DFT results

With r²SCAN, we obtain for a Nb₅Ti(100) slab [Cmmm] (9.2 Å thick layer) an average nearest-neighbor distance of 2.744 angstrom, a slab thickness between the outermost nuclei of 6.753 angstrom and a smallest interatomic separation of 2.697 angstrom.
With r²SCAN, we obtain for an AlIn₂NP₂(010) slab [Imm2] (5.9 Å thick layer) an average nearest-neighbor distance of 2.248 angstrom, a slab thickness between the outermost nuclei of 4.634 angstrom and a smallest interatomic separation of 1.951 angstrom.
Calculations on a HgCdSeTe(112̄0) slab [R3m] (4.5 Å thick layer) with r²SCAN yield an average nearest-neighbor distance of 2.637 angstrom, a slab thickness between the outermost nuclei of 2.962 angstrom and a smallest interatomic separation of 2.587 angstrom.
With HSE06+D3, we obtain for a sheet of MnS₆F₂ [C2/m] (1L nanosheet) (remark: not the ground state) an average nearest-neighbor distance of 2.080 angstrom, a distance between the outermost atomic planes of 3.270 angstrom, an a-axis lattice constant of 3.547 angstrom and a lattice constant b of 8.943 angstrom.
With r²SCAN, we obtain for a NiIr₂Ru₃(112̄0) slab [P3m1] (8.1 Å thick layer) an average nearest-neighbor distance of 2.520 angstrom, a slab thickness between the outermost nuclei of 6.588 angstrom and a smallest interatomic separation of 2.394 angstrom.
Calculations on a Sn₄Rh(110) slab [Ccce] (8.3 Å thick layer) with r²SCAN yield an average nearest-neighbor distance of 2.664 angstrom, a slab thickness between the outermost nuclei of 7.331 angstrom and a smallest interatomic separation of 2.633 angstrom.
With GGA-PBEsol, we obtain for a CuAu₂(010) slab [Pnma] (8.0 Å thick layer) an average nearest-neighbor distance of 2.605 angstrom, a slab thickness between the outermost nuclei of 6.223 angstrom and a smallest interatomic separation of 2.598 angstrom.
With GGA-PBEsol, we obtain for a (100) film of FeIr2Pt (about 8 Å thick, with Ru for the outermost Fe) an average nearest-neighbor distance of 2.594 angstrom, a distance between the outermost atomic planes of 5.753 angstrom and a distance from a substituted site to the nearest host atom in the film of 2.615 angstrom.
With GGA-PBEsol, we obtain for a Sn₂PbSSe₂(110) slab [I4/mmm] (5.9 Å thick layer) an average nearest-neighbor distance of 2.676 angstrom, a slab thickness between the outermost nuclei of 2.867 angstrom and a smallest interatomic separation of 2.663 angstrom.
With r²SCAN, we obtain for an yttrium pentaphosphide(001) slab [P2₁/m] (5.2 Å thick layer) an average nearest-neighbor distance of 2.244 angstrom, a slab thickness between the outermost nuclei of 5.888 angstrom and a smallest interatomic separation of 2.116 angstrom.
Calculations on a GaPd₂Pt₃(010) slab [C2/m] (8.4 Å thick layer) with r²SCAN yield an average nearest-neighbor distance of 2.642 angstrom, a slab thickness between the outermost nuclei of 7.230 angstrom and a smallest interatomic separation of 2.608 angstrom.
Calculations on the (010) surface of Co3Pt3Ni2 [Immm] (9.3 Å film) with GGA-PBEsol yield an average nearest-neighbor distance of 2.509 angstrom, a slab thickness between the outermost nuclei of 7.485 angstrom and a smallest interatomic separation of 2.448 angstrom.
With r²SCAN, we obtain for a GaSrP(010) slab [Pnma] (9.1 Å thick layer) an average nearest-neighbor distance of 2.595 angstrom, a slab thickness between the outermost nuclei of 7.055 angstrom and a smallest interatomic separation of 2.375 angstrom.
Calculations on a Ga₂NP(110) slab [Pmc2₁] (6.1 Å thick layer) with HSE yield an average nearest-neighbor distance of 1.973 angstrom, a slab thickness between the outermost nuclei of 4.950 angstrom and a smallest interatomic separation of 1.827 angstrom.
With HSE, we obtain for a Bi₂KRbO₄(100) slab [C2] (6.5 Å thick layer) an average nearest-neighbor distance of 2.201 angstrom, a slab thickness between the outermost nuclei of 4.950 angstrom and a smallest interatomic separation of 2.052 angstrom.
With r²SCAN, we obtain for the (100) surface of Ru4NiSi5 [C2/m] (11.7 Å film) an average nearest-neighbor distance of 2.363 angstrom, a slab thickness between the outermost nuclei of 10.39 angstrom and a smallest interatomic separation of 2.294 angstrom.
Calculations on an In₃PtY₄(110) slab [P4/mmm] (10.0 Å thick layer) with r²SCAN yield an average nearest-neighbor distance of 3.105 angstrom, a slab thickness between the outermost nuclei of 7.668 angstrom and a smallest interatomic separation of 2.794 angstrom.
Calculations on a Sn₂Zn₂Eu(100) slab [P4/nmm] (6.8 Å thick layer) with GGA-PBEsol yield an average nearest-neighbor distance of 2.802 angstrom, a slab thickness between the outermost nuclei of 5.137 angstrom and a smallest interatomic separation of 2.628 angstrom.
Calculations on an AlZnRhIr(110) slab [F4̄3m] (10.5 Å thick layer) with r²SCAN yield an average nearest-neighbor distance of 2.552 angstrom, a slab thickness between the outermost nuclei of 8.731 angstrom and a smallest interatomic separation of 2.506 angstrom.
With GGA-PBEsol, we obtain for an Al₃InN₂P₂(112̄0) slab [P3m1] (5.3 Å thick layer) an average nearest-neighbor distance of 2.025 angstrom, a slab thickness between the outermost nuclei of 4.628 angstrom and a smallest interatomic separation of 1.815 angstrom.
With r²SCAN+D3(BJ), we obtain for a sheet of Mo₃Ta₂S₅Se₅ [Cm] (2 monolayers) an average nearest-neighbor distance of 2.466 angstrom, a distance between the outermost atomic planes of 9.652 angstrom and a mean interlayer distance of 6.239 angstrom.
Calculations on the (100) surface of BaCuGa3 [I4mm] (4.4 Å film) with r²SCAN yield an average nearest-neighbor distance of 2.642 angstrom, a slab thickness between the outermost nuclei of 2.795 angstrom and a smallest interatomic separation of 2.444 angstrom.
With HSE, we obtain for a Ga₃In₂P₄As(010) slab [Cm] (4.0 Å thick layer) an average nearest-neighbor distance of 2.348 angstrom, a slab thickness between the outermost nuclei of 2.715 angstrom and a smallest interatomic separation of 2.287 angstrom.
With r²SCAN, we obtain for an AgScTe₂O₈(100) slab [Cmmm] (10.1 Å thick layer) an average nearest-neighbor distance of 1.969 angstrom, a slab thickness between the outermost nuclei of 9.039 angstrom and a smallest interatomic separation of 1.865 angstrom.
Calculations on the (110) surface of Sc4FeZn3 [P4/mmm] (6.8 Å film) with GGA-PBEsol yield an average nearest-neighbor distance of 2.729 angstrom, a slab thickness between the outermost nuclei of 4.618 angstrom and a smallest interatomic separation of 2.500 angstrom.
With r²SCAN, we obtain for the (10-10) surface of RhPdAs [P-62m] (22.3 Å film) an average nearest-neighbor distance of 2.454 angstrom, a slab thickness between the outermost nuclei of 20.83 angstrom and a smallest interatomic separation of 2.370 angstrom.
With r²SCAN, we obtain for the (100) surface of Co2WSi2 [I4/mmm] (3.5 Å film) an average nearest-neighbor distance of 2.306 angstrom, a slab thickness between the outermost nuclei of 2.316 angstrom and a smallest interatomic separation of 2.256 angstrom.
With r²SCAN, we obtain for a Sn₄Cu(100) slab [P4/nbm] (12.6 Å thick layer) an average nearest-neighbor distance of 2.657 angstrom and a smallest interatomic separation of 2.627 angstrom.
Calculations on the (001) surface of CdAs2 [P41212] (10.3 Å film) with HSE yield an average nearest-neighbor distance of 2.482 angstrom, a slab thickness between the outermost nuclei of 8.242 angstrom and a smallest interatomic separation of 2.404 angstrom.
Calculations on an ordered PdIn₀.₇₅Al₀.₂₅(110) slab [P4/mmm] (11.1 Å thick layer) with r²SCAN yield an average nearest-neighbor distance of 2.693 angstrom, a slab thickness between the outermost nuclei of 9.399 angstrom and a smallest interatomic separation of 2.523 angstrom.
With r²SCAN, we obtain for a Pt₃Mg₅(101) slab [I4/mcm] (9.4 Å thick layer) an average nearest-neighbor distance of 2.632 angstrom, a slab thickness between the outermost nuclei of 8.683 angstrom and a smallest interatomic separation of 2.534 angstrom.
With r²SCAN+D3(BJ), we obtain for a sheet of AsSeCl [P6₃mc] (5 monolayers) an average nearest-neighbor distance of 2.623 angstrom, a distance between the outermost atomic planes of 27.57 angstrom and a mean interlayer distance of 6.119 angstrom.